First-principles data

compound	space group	system	theory	calculated smallest direct gap [eV]
HfSeTe	F-43m	(110) surface, 11.0 Å film	hybrid DFT (HSE06)	0.593